Computed values

compound & space group & case & functional & remark & result \\
\hline
Ca₂Pd₂Ag & #71 & (100) surface, film thickness 6.7 Å & r²SCAN+SOC & - & work function Φ 3.45 eV \\
ScFeSi & #129 & Os at the Fe position, 1/8 substitution & optPBE-vdW & doubtful: it includes the strain energy of another functional's geometry & substitutional energy 0.20 eV \\